crystal	space group	case	theory	formation energy for EF in the middle of the band gap [eV]
LiAlGe	F-43m, no. 216	Li on the Al site (Li_Al), in the growth environment that most promotes this defect	r²SCAN with HSE06 band edges	0.58
CsBiF₆	R-3, no. 148	Zr atom occupying a Bi lattice site (Zr_Bi), in the growth environment that most promotes this defect	r²SCAN with HSE06 band edges	1.95